| compound | symmetry | functional | calculated E$_g$ [eV] |
|---|---|---|---|
| UCdNa$_2$Cl$_8$ | P2/m | DFT-HSE06 | 3.25 |